First-principles data

When a neutral Ga-on-In antisite (next to 4 P) in In3GaP2Sb2 (R3m) (32-atom cell, from the pure elements) is calculated with MACE-MPA-0 (machine-learned potential), the formation enthalpy is 0.0 eV.

When a neutral Y vacancy defect (Vac_Y) (12-fold site) in BiZn2Y5 (I4/mcm) (32-atom cell, μ_i = μ_i(pure element)) is calculated with r2SCAN, the formation enthalpy is 2.1 eV.

When a neutral B vacancy defect (Vac_B) in Ga4BAs5 (R3m) (40-atom cell, μ_i = μ_i(pure element)) is calculated with HSE06 (remark: doubtful: it includes the strain energy of another functional's geometry), the formation enthalpy is 0.9 eV.

When a neutral Ti-on-Co antisite (Ti_Co) in AlCoTi2 (I4/mmm) (32-atom cell, μ_i = μ_i(pure element)) is calculated with PBEsol, the formation enthalpy is 1.4 eV.

We ran r2SCAN on a neutral Y-on-Mg antisite (Y_Mg) in ZnAu3Y3Mg2 (Cm) (27-atom cell, μ_i = μ_i(pure element)) and found that its formation enthalpy is 0.4 eV.

We ran PBEsol on a neutral Pb vacancy defect (Vac_Pb) in ZrRu2PbO6 (R3) (40-atom cell, μ_i = μ_i(pure element)) (remark: doubtful) and found that its formation enthalpy is 0.7 eV.

When a neutral Cd vacancy defect (Vac_Cd) (site 3 of 4) in ZnCd4SeTe4 (Cm) (30-atom cell, μ_i = μ_i(pure element)) is calculated with r2SCAN, the formation enthalpy is 2.9 eV.

When a neutral Cr interstitial in Ta4Cr2C3 (P3m1) (36-atom cell, from the pure elements) is calculated with r2SCAN, the formation enthalpy is 4.1 eV.

We ran PBEsol on a neutral La-on-Ir antisite in SrLaIr (P3m1) (27-atom cell, from the pure elements) and found that its formation enthalpy is 1.8 eV.

We ran PET-MAD-S 1.6 (machine-learned potential) on a neutral Ru vacancy defect (Vac_Ru) in RhRuHf2 (Fm-3m) (32-atom cell, μ_i = μ_i(pure element)) and found that its formation enthalpy is 2.5 eV.

When neutral He in an interstitial position (He_i) in Ga5RuY (P4/mmm) (28-atom cell, μ_i = μ_i(pure element)) is calculated with MACE-MPA-0 (machine-learned potential), the formation enthalpy is 0.7 eV.

When a neutral Ge vacancy defect (Vac_Ge) in CoSrGe2 (R-3m) (32-atom cell, μ_i = μ_i(pure element)) is calculated with PET-OMat-S (machine-learned potential), the formation enthalpy is 1.5 eV.